Calculated properties

| crystal | system | functional | remark | result |
|---|---|---|---|---|
| methylated amorphous SiO2 (a model of SiOCH), with 2.8 Si-CH3 and 1.4 OH per nm², carrying the product of O-H* + Ru(cymene)(chd) → O-Ru(cymene)(chd·H)* | reaction Ru(cymene)(chd·H)* + H2 → RuH(cymene)* + chd·H2, 1.45 nm² cell | r2SCAN+rVV10 | one patch of a glass that a learned potential made; the slab may have a lower form | Bader charge of the reacting Ru atom at the transition state 0.91 e; Bader charge of the reacting C atom at the transition state -0.14 e |
| InGaZnO4 in the amorphous phase | Ga atom (bonded to 5 O; 3.39 Å from the defect) at interstitial H (charge -1; as H on metal; nearest metals Ga at 1.7 Å, Zn at 1.7 Å, Ga at 3.0 Å, In at 3.3 Å and Ga at 3.4 Å) | DFT-r2SCAN | not checked against measurements; a learned potential made the glass; the structure isn't a minimum in HSE06; usually not the lowest form at this charge; without the cell's charged background, about 0.2 eV higher per unit of positive charge; with the core hole its sign may differ | initial-state Ga 1s binding-energy shift (relative to its element's mean in the defect-free film) -0.06 eV; initial-state Ga 1s binding-energy shift (relative to the same atom without the defect) -0.18 eV |
| MeSO3H adsorbed on amorphous HfO2 with 6.7 OH per nm² | coverage 0.84 per nm², reacted: split into CH3SO3 (on Hf) and H (on O), 1 O-H bond opened | ωB97M-V//r2SCAN+rVV10 | not checked against measurements; one small patch, and a learned potential made the glass; other products may be lower | reactive adsorption energy from the gas (negative if exothermic) -2.45 eV |
| SiMe3(NHSiMe3) adsorbed on Si(100)-(2×1), with one OH and one H on each dimer, and every OH on the same side of the row | coverage 0.85 per nm², intact | RPBE-D3//r2SCAN+rVV10 | not checked against measurements | adsorption energy (negative if bound) -0.84 eV |